Computed values

| Compound | Symmetry | Case | Theory | Maximum local spin moment [μ_B] |
|---|---|---|---|---|
| NaCoRhF6 | P312 | on the lattice of AgCoRhF6 | rSCAN | 2.687 |
| potassium hexafluorouranate(IV) (K2UF6) | #189 | - | r²SCAN | 1.699 |